Simulation summary

* ordered Mg0.25Zn0.75Se (space group I-42m): r2SCANh electronic permittivity 5.49, lowest optical vibration at Γ 75 cm⁻¹, highest vibration at Γ, with the longitudinal shift 318 cm⁻¹
* Tb3GaO6 (space group Cmc2_1): r2SCANh electronic permittivity 3.75, lowest optical vibration at Γ 76 cm⁻¹, highest vibration at Γ, with the longitudinal shift 695 cm⁻¹